Computed values

Formula  System  Theory  Remark  Result
substrate-free HfO₂ film 8 cation layers thick, cut parallel to the (101) plane of the tetragonal P42/nmc crystal  orientation given for a 3.6 × 3.6 × 5.2 Å bulk cell, top and bottom each with 4 × (O exchanged for 2 F) per 45 Å²  r2SCAN+rVV10  not checked against measurements; it may have no barrier to the lower form; only metastable  mean cation Bader charge in cation layer 7 (counted from the face with the higher vacuum level) 2.67 e; mean cation Bader charge in cation layer 8 (counted from the face with the higher vacuum level) 2.74 e
Pca2_1 ZrO₂ (101) slab in vacuum (8 cation layers)  polar axis along c, N-for-O substitution on the positive face and H⁺ adsorption on the negative face, 1 of each per 37 Å² cell  r2SCAN+rVV10  not checked against measurements  mean cation Bader charge in cation layer 7 (counted from the polarization's positive face) 2.67 e; mean cation Bader charge in cation layer 8 (counted from the polarization's positive face) 2.61 e
Pca2_1 Hf₀.₅Zr₀.₅O₂ (101) slab in vacuum (8 cation layers)  polar axis: c, cation order: alternating Hf/Zr planes, cell: 1×2 (74 Å²), adsorbates per cell: 1 OH⁻ (positive face) and 1 H⁺ (negative face)  r2SCAN+rVV10  not checked against measurements  mean cation Bader charge in cation layer 7 (counted from the polarization's positive face) 2.67 e; mean cation Bader charge in cation layer 8 (counted from the polarization's positive face) 2.61 e